Calculated properties

Within DFT-PBE, a neutral N-on-Si antisite (site 4 of 4) in SnGeSi4N8 (Pm) (28-atom cell) is found to have a net spin moment of the cell of 1 μB and a largest spin moment on one atom of 0.338 μB. When TiO2 (phase not stated) is measured, the electron affinity is 4 eV. Within DFT-r2SCAN, the (010) facet of TiO₂ (No. 62) (film thickness 9.4 Å) is found to have an electron affinity of 4.34 eV. The (10-10) facet of BiIn (No. 194) (film thickness 3.6 Å) was studied in PET-MAD-S 1.6 (machine-learned potential), where its surface energy equals 0.38 J/m². Within DFT-PBE, the (001) facet of IrNbGe (No. 62) (film thickness 14.9 Å) is found to have a density of states within about 0.2 eV of the Fermi level of 0.627 states/eV per atom. The (001) facet of monoclinic Ga₂O₃ (film thickness 22.6 Å) was studied in HSE06@PBE, where its ionization potential equals 8.12 eV. Within DFT-PBE, a Ti dopant on an Y site in YNaF₄ (No. 166) (substitution level 1/4) is found to have a calculated widest gap near the Fermi level of 4.228 eV and a calculated gap between filled and empty levels of 0.000 eV. Within MACE-MPA-0 (machine-learned potential), ZnMgGe₂O₆ (No. 146) is found to have a bulk modulus of 159 GPa. Within DFT-PBEsol, HfTi₂CN₂ (No. 164) is found to have an energy of formation of -1.64 eV per atom. The (110) facet of zinc-blende AlP (No. 216) (film thickness 5.8 Å) was studied in HSE06@PBE, where its electron affinity equals 4.99 eV. The neutral Ru vacancy in Ru₃Re (No. 194) (24-atom simulation cell, Re-rich chemical potentials) was studied in PET-OMAD-S (machine-learned potential), where its defect formation energy equals 3.12 eV. HgPdCs₂Cl₆ (No. 139) was studied in DFT-PBE, where its energy of formation equals -1.22 eV per atom. Within DFT-PBEsol, an Al dopant on a B site in Rh₃ScB (No. 166) (substitution level 1/7) is found to have a substitution energy of 3.23 eV.